[DFT-r2SCAN] chlorine at the Σ7 (321)[1̄11] symmetric tilt grain boundary in fcc rhodium, solute coverage of one atom per 0.81 nm² (remark: this method missed its lab check): impurity segregation energy from substitutional solution in bulk rhodium, energetically most favourable site (negative if bound) = -1.62 eV